First-principles data

InSb, on the lattice of GaSb by GGA-PBE -> computed min. direct gap 0.552 eV [lab value: unstrained InSb (sphalerite, F-43m): band gap 0.18 eV (at Γ)]
TiNI, 2D sheet by PBE+U -> computed band-gap energy 0.3 eV
SrLa₂Hf₃O₉ (#164) by SevenNet-0 (machine-learned potential) -> V/N 14 Å³ per atom
rhombohedral BaTiO₃, +2% uniaxial strain along [0001], other dimensions held by GGA-PBE -> static dielectric constant 26 [lab value: unstrained BaTiO3 (trigonal perovskite, R3m): static permittivity 500 (173 to 203 K, approximate, below 100 MHz)]
Ba₃SeTe₂ (#156), P3m1 order with 12% unlike pairs by GGA-PBE (remark: doubtful: it includes the strain energy of another functional's geometry) -> total energy with respect to the P6̄m2 configuration with 38% unlike-atom pairs -6.268 meV per atom
ordered In₀.₅Ga₀.₅S, 2D sheet by GGA-PBEsol -> formation energy -0.6 eV per atom
Pt₃IrGe₂Si₂ (#6) by PET-OMat-S (machine-learned potential) -> V/N 16 Å³ per atom
ordered In₀.₅Ga₀.₅AlSe₃ (#146), -1.2% biaxial strain in the (0001) plane by PET-OMat-S (machine-learned potential) -> V/N 22 Å³ per atom